bare Cu(111), surface Cu atom (bonded to 9 Cu, and to O of the adsorbate; level with the adsorbate-free surface's top heavy atom; one of 3 alike) beside intact adsorbed SO2, coverage 1.14 per nm²
functional: r2SCAN+rVV10
d$_{min}$(Cu–Cu): 2.45 Å
longest Cu–Cu bond length: 2.74 Å
length of the Cu-O bond to the adsorbed species: 2.04 Å